CH$_{4}$(ads) → CH$_{3}$(ads) + H(ads) on NiAl(110) with mixed Al/Ni termination
functional: optB88-vdW//rev-vdW-DF2
remark: the same calculation in rev-vdW-DF2 missed its lab check
activation barrier from the adsorbed reactant: 1.46 eV
energy of the transition state relative to the gas-phase reactant: 1.32 eV

a 6-atom Ti cluster on monolayer h-BN, lowest form found, unreacted with the surface
functional: r2SCAN+rVV10
remark: this method missed its lab check
binding energy per atom against isolated adatoms (positive if bound): 1.85 eV
energy to detach one atom as an isolated adatom: 2.37 eV
energy per atom relative to the bulk metal: 2.19 eV
binding energy per atom against free atoms (positive if bound): 2.68 eV
energy to split into adsorbed clusters of 4 and 2 atoms: 3.66 eV
energy to split into adsorbed clusters of 3 and 3 atoms: 2.99 eV